Calculated properties

Formula; Case; Method; Nearest-neighbor S–Si distance (4 Si atoms) [Å]; Spring constant along the S–Si axis for each of the 4 nearest Si atoms [eV/Å²]
zinc-blende carborundum; S_C defect, q = +1, 1 unpaired spin; PBEsol; 2.20; 7.5